Compound & Space group & System & Theory & Remark & Result \\
\hline
Sc2Se2Te & Immm & (1 0 0) surface plane, 3.9 Å slab & DFT (r2SCAN) & - & electron affinity (EA) 4.2 eV \\
RhPt2Zn & I4/mmm & neutral vacant platinum site (Va_Pt), 32-atom supercell, elemental reference states & DFT (r2SCAN) & - & energy of formation 1.7 eV \\
NiPt & Pmc21 & Cu substituting for Ni (next to 6 Ni and 6 Pt), 1 in 12 & DFT-PBEsol & - & DOS near EF (about ±0.4 eV) 1.483 states/eV per atom; spin polarisation in the vicinity of the Fermi level -34.57 %; net μ_spin per cell 9.357 μB; maximum local spin moment 0.663 μB \\
Ca2Y4HfTiP8 & C2/m & - & hybrid DFT (HSE06) & - & DOS near EF (about ±0.4 eV) 0.106 states/eV per atom \\
Sr2IrN2 & I4/mmm & (001) surface, 12.4 Å film & hybrid DFT (HSE06) & doubtful: it includes the strain energy of another functional's geometry & specific surface energy 0.7 J/m² \\
LaIn3Bi2 & C2/c & (0 0 1) surface plane, 9.2 Å slab & DFT (r2SCAN) & - & DOS near EF (about ±0.2 eV) 0.342 states/eV per atom \\
Sc2Ru3In & Cmmm & (100) surface, 8.8 Å film & r2SCAN+D3(BJ)-ATM & - & specific surface energy 2.2 J/m² \\
L12 Pt3Ag & Pm-3m & - & MS2 & - & DOS near EF (about ±0.4 eV) 0.848 states/eV per atom \\
LaCoH6 & R-3m & barium substitutional on lanthanum (Ba_La), sublattice concentration 1/4 & hybrid DFT (HSE06) & - & calculated widest band gap in the vicinity of the Fermi level 2.220 eV; calculated energy of the lowest unoccupied state relative to the highest occupied state 0.086 eV; net μ_spin per cell 1 μB; maximum local spin moment 0.286 μB \\
Ta4CuTe4Se4 & F-43m & neutral selenium-on-tellurium antisite (Se_Te), 52-site supercell & DFT (r2SCAN) & - & largest displacement of a host atom 0.212 Å \\
Pt9ZnSn2 & P4/mmm & Pb substituting for Sn, 1 in 8 & optB88-vdW & doubtful: it includes the strain energy of another functional's geometry & energy of substitution 1.0 eV \\
Ba2InO3Cl & P4/nmm & (1 0 0) surface plane, 10.5 Å slab & DFT (r2SCAN) & - & calculated Eg^dir 2.317 eV \\
SnGeS3 & P21/c & - & r2SCAN+rVV10 & - & nearest-neighbor distance averaged over S atoms 2.217 Å \\
L12 Mn3Sb & - & - & DFT (LDA) & - & calculated electronic band gap 0.0 eV \\
NaLi2Nb3Rh3In3 & Imm2 & - & BLYP & doubtful & electron effective mass 0.22 m₀ \\
Lu3TeSe2H3 & R32 & - & DFT (r2SCAN) & - & mh* (harmonic average over directions) 0.202 m₀; Hill shear modulus 63.99 GPa; modulus of elasticity (Hill average) 152.7 GPa; formation energy referenced to the P-6m2 phases of LuTeH and LuSeH 26.20 meV per atom; Poisson's ratio (Voigt–Reuss–Hill average) 0.193; polycrystalline longitudinal elastic wave velocity vl 4.309 km/s \\
CdZnS2 & Cm & (0 1 0) surface plane, 7.9 Å slab & PBEsol+D3 & - & calculated Eg^dir 2.178 eV \\
NaZr2AsTe2 & R-3m & (11-20) surface plane, 4.0 Å slab & DFT (r2SCAN) & doubtful: the gap is so narrow that the bands may be crossed or inverted & calculated electronic band gap 0.1 eV \\
2H-YCuO2 & - & titanium substitutional on yttrium (Ti_Y), sublattice concentration 1/8 & SOGGA & - & net μ_spin per cell 1.002 μB; maximum local spin moment 0.790 μB \\
Rb2KCoH6 & Fm-3m & (1 1 0) surface plane, 8.8 Å slab & DFT-PBEsol & - & ionization potential 2.7 eV \\
MgSn2O3 & Pmm2 & nanosheet, 2L & rVV10 & doubtful & ionization potential 3.8 eV \\
LaScPd2 & P4/mmm & (1 1 0) surface plane, 4.8 Å slab & DFT (LDA) & - & E_vac − EF 3.1 eV \\
CsAuClF2 & C2/m & (100) surface, 9.4 Å film & DFT-PBEsol & - & electron affinity (EA) 4.8 eV \\
YGaI4 & C2/m & nanosheet, thickness 1 layer & DFT (LDA) & - & cleavage energy 0.2 J/m² \\